Simulation summary

Zn13AgTi14O42 (R3)
functional: DFT (LDA)
computed widest band gap in the vicinity of the Fermi level: 2.153 eV
computed occupied-unoccupied gap: 0.000 eV

Al3 As2 In3 Sb4 (#8)
functional: DFT-HSE06
computed widest band gap in the vicinity of the Fermi level: 0.465 eV
computed occupied-unoccupied gap: 0.465 eV

In1 Mg1 Rh1 Zr1 (#216), Hf<sub>Zr</sub> defect, 1 in 16
functional: MN12-SX
computed widest band gap in the vicinity of the Fermi level: 0.848 eV
computed occupied-unoccupied gap: 0.848 eV

Br1 H3 O1, 2D form
functional: HISS
computed widest band gap in the vicinity of the Fermi level: 6.890 eV
computed occupied-unoccupied gap: 6.890 eV